First-principles data

r²SCAN+rVV10 run on monoclinic PtBi4 (C2/c) finished: reflectance (450 nm) = 61 %, reflectance (550 nm) = 58 %, reflectance (633 nm) = 58 %, reflectance (650 nm) = 58 %
DFT-HSE06 run on C11H21NO7 (P21) finished: calculated least direct gap = 5.45 eV, calculated band gap with spin-orbit coupling = 5.42 eV
r²SCAN+U+rVV10 run on ZrTiBr4 (Cm) finished: hole mass (along b) = 0.47 m_e, hole mass (at 13° from [101]) = 9.0 m_e, hole mass (at 28° from c) = 21 m_e
DFT-r2SCAN run on orthorhombic CoRh6Ga5 (Immm) finished: states at the Fermi level per eV per atom of its element (Co 3d) = 0.30, states at the Fermi level per eV per atom of its element (Rh 4d) = 0.22, states at the Fermi level per eV per atom of its element (Ga 4s) = 0.012, states at the Fermi level per eV per atom of its element (Ga 4p) = 0.083
DFT-r2SCAN run on hexagonal Ti4C3Sb (P6_3/mmc) finished: permittivity at 633 nm (ε1) = -1.3, permittivity at 633 nm (ε2) = 16
r²SCAN+rVV10 shifted to the HSE06 gap run on triclinic C15H9Cl2NO3 (P-1) finished: refractive index at 589 nm (at 19° from a) = 1.58, refractive index at 589 nm (at 37° from c) = 2.07, refractive index at 589 nm (at 37° from b) = 2.55
r²SCAN+rVV10 run on K3Pb2NpTe6 (C2/m) finished: sizes of spin moments (with spin-orbit coupling, Np) = 3.05 μB
DFT-r2SCAN run on ScMgAg4 (Cmmm) finished: elastic constant (C11) = 166 GPa, elastic constant (C12) = 71.1 GPa, elastic constant (C13) = 24.3 GPa, elastic constant (C22) = 131 GPa, elastic constant (C23) = 74.3 GPa, elastic constant (C33) = 164 GPa
r²SCAN shifted to the HSE06 gap run on tetragonal Ac3O4At (P4/mmm) finished: refractive index at 589 nm (across c) = 2.17, refractive index at 589 nm (along c) = 2.08
DFT-r2SCAN run on Ba8RhPd3 (C222) finished: plasma frequency = 1.82 eV, rms Fermi velocity = 3.06 ×10⁵ m/s, resistivity times mean free path = 49.0 ×10⁻¹⁶ Ω m², lowest plasma frequency = 1.56 eV, highest plasma frequency = 2.01 eV, resistivity times mean free path along best axis = 39.5 ×10⁻¹⁶ Ω m²
DFT-r2SCAN run on monoclinic terbium oxide hydroxide finished: hole mass (along a) = 1.1 m_e, hole mass (along b) = 1.5 m_e, hole mass (normal to the ab plane) = 9.8 m_e
r²SCAN+U run on InMoF6 (R-3) finished: bulk modulus = 24 GPa
DFT-r2SCAN run on orthorhombic Ag2V3SbS6 (Amm2) finished: states at Fermi level with spin-orbit coupling = 0.55 per eV per atom
DFT-r2SCAN run on orthorhombic V4Ni2P3 (Amm2) finished: electrons per atom (filled shells, V 3d) = 4.1, band centre from the Fermi level (filled shells, V 3d) = -2.32 eV, electrons per atom (filled shells, Ni 3d) = 8.8, band centre from the Fermi level (filled shells, Ni 3d) = -2.85 eV, electrons per atom (filled shells, P 3p) = 3.8, band centre from the Fermi level (filled shells, P 3p) = -5.47 eV
r²SCAN+rVV10 run on tetragonal V3S2 (I4/mmm) finished: absorption of a small sphere in water (400 to 700 nm) = 13 μm²/μm³, absorption of a small sphere in water (700 to 1350 nm) = 5.2 μm²/μm³
r²SCAN+U run on rhombohedral Zn2Al3CrO8 (R-3m) finished: gap slope with pressure = 10.7 meV/GPa, calculated gap slope with log volume = -2.23 eV, calculated least direct gap slope with log volume = -2.23 eV, log moment slope with log volume = 0.13, hydrostatic bulk modulus = 209 GPa